Computed values

formula, case, theory, remark, result
amorphous SiO₂ with 4.1 OH per 100 Å² of surface, "reaction O-H* + RuCp2 → O-Ru(C5H5)* + CpH (RuCp2 = bis(cyclopentadienyl)ruthenium) at a full inhibitor layer of butylphosphonic acid (bound by BuPO3H2 + OH* → PC4H10O3* + H2O; 3.4 per nm²), less one molecule per cell,, at a gas pressure of 10 Pa, in a 1.45 nm² simulation cell", transition-state theory on optB88-vdW//r2SCAN+rVV10, not checked against measurements; an unconfirmed saddle; one patch of a glass that a learned potential made; the separated products may be too high; the slab has a lower form; with estimated vibrations, "log10 of net reaction events per site per second at 150 °C, disregarding competing reactions -16.1; log10 of net reaction events per site per second at 250 °C, disregarding competing reactions -11.0; log10 of net reaction events per site per second at 350 °C, disregarding competing reactions -9.0"
clean W(110) surface, "reaction HfCp(NMe2)3 → C11H22HfN3* + H* (by C-H scission; HfCp(NMe2)3 = (cyclopentadienyl)tris(dimethylamido)hafnium) at a full inhibitor layer of methanesulfonic acid (bound by MeSO3H → CH3SO3* + ½ H2; 6.1 per nm²), less one molecule per cell,, at a gas pressure of 10 Pa, in a 1.48 nm² simulation cell", transition-state theory on r2SCAN+rVV10, "not checked against measurements; a lower path may exist; assumes that the H is carried off; the inhibitors move aside, over an unknown barrier; with estimated vibrations", "log10 of net reaction events per site per second at 150 °C, disregarding competing reactions -25.1; log10 of net reaction events per site per second at 250 °C, disregarding competing reactions -21.7; log10 of net reaction events per site per second at 350 °C, disregarding competing reactions -19.3"
a-Si₃N₄ with an areal density of 4.3 per nm² for NH₂ and 4.3 per nm² for NH, "reaction N-H* + Hf(NMe2)4 → N-Hf(NMe2)3* + HNMe2 (Hf(NMe2)4 = tetrakis(dimethylamido)hafnium) at a full inhibitor layer of pivalic acid (bound by tBuCOOH + NH2* → C5H9O2* + NH3; 3.4 per nm²), less one molecule per cell,, at a gas pressure of 10 Pa, in a 1.16 nm² simulation cell", transition-state theory on rev-vdW-DF2//r2SCAN+rVV10, not checked against measurements; its edge-sharing tetrahedra may be unusually reactive; one patch of a glass that a learned potential made; the slab has a lower form; with estimated vibrations, "log10 of net reaction events per site per second at 150 °C, disregarding competing reactions -31.3; log10 of net reaction events per site per second at 250 °C, disregarding competing reactions -26.6; log10 of net reaction events per site per second at 350 °C, disregarding competing reactions -23.4"
amorphous HfO₂ with 6.7 OH per 100 Å² of surface, "reaction O-H* + Hf(MeCp)2Me(OMe) → O-Hf(MeCp)2(OMe)* + CH4 (Hf(MeCp)2Me(OMe) = methoxo(methyl)bis(methylcyclopentadienyl)hafnium) at a full inhibitor layer of butanethiol (bound by BuSH + OH* → C4H9S* + H2O; 3.3 per nm²), less one molecule per cell,, at a gas pressure of 10 Pa, in a 1.19 nm² simulation cell", transition-state theory on ωB97M-V//r2SCAN+rVV10, not checked against measurements; one patch of a glass that a learned potential made; with estimated vibrations, "log10 of net reaction events per site per second at 150 °C, disregarding competing reactions 0.3; log10 of net reaction events per site per second at 250 °C, disregarding competing reactions -0.8; log10 of net reaction events per site per second at 350 °C, disregarding competing reactions -1.5"
amorphous Al2O3 with 7.2 OH per nm², "reaction C4H10O3P* + H2 → BuPO3H2 + H* at a full inhibitor layer of butylphosphonic acid (bound by BuPO3H2 + OH* → PC4H10O3* + H2O; 5.4 per nm²), 1.11 nm² cell, gas at 10 Pa", transition-state theory on r2SCAN+rVV10, this method missed its lab check on layers' densities and losses; a higher saddle may lie on the way; one patch of a glass that a learned potential made; other bonds change too; the loss may only thin the layer; the reference surface relaxed to a lower form; the slab has a lower form, "log10 of net reaction events per site per second at 150 °C, disregarding competing reactions -21.3; log10 of net reaction events per site per second at 250 °C, disregarding competing reactions -15.5; log10 of net reaction events per site per second at 350 °C, disregarding competing reactions -12.4; log10 of net reaction events per site per second at 450 °C, disregarding competing reactions -10.3"
bare TiN(100), "reaction Ru(C6H6)(chd) → Ru(chd)* + C6H6* (Ru(C6H6)(chd) = (benzene)(1,3-cyclohexadiene)ruthenium) at a full inhibitor layer of aniline (bound by aniline → C6H6N* + ½ H2; 4.5 per nm²), 1.78 nm² cell, gas at 10 Pa", transition-state theory on optB88-vdW//r2SCAN+rVV10, "not checked against measurements; a structure isn't fully relaxed; from a constrained structure, not a true saddle; the final products' energy is unknown; with estimated vibrations", "log10 of net reaction events per site per second at 150 °C, disregarding competing reactions -72.0; log10 of net reaction events per site per second at 250 °C, disregarding competing reactions -58.5; log10 of net reaction events per site per second at 350 °C, disregarding competing reactions -49.2"
clean Ru(0001) surface, "reaction CoCp(CO)2 → Co(C5H5)(CO)* + CO* (CoCp(CO)2 = dicarbonyl(cyclopentadienyl)cobalt) at a full inhibitor layer of bis(dimethylamino)dimethylsilane (bound by SiMe2(NMe2)2 → SiC6H17N2* + ½ H2; 1.9 per nm²), at a gas pressure of 10 Pa, in a 1.57 nm² simulation cell", transition-state theory on optB88-vdW//r2SCAN+rVV10, "not checked against measurements; from a constrained structure, not a true saddle; the inhibitors move aside, over an unknown barrier; the rate leaves out the wait in a deeper state, so may be far too fast; the top may be a constrained point on the way into the layer; with estimated vibrations", "log10 of net reaction events per site per second at 150 °C, disregarding competing reactions 1.4; log10 of net reaction events per site per second at 250 °C, disregarding competing reactions 0.9; log10 of net reaction events per site per second at 350 °C, disregarding competing reactions 0.6"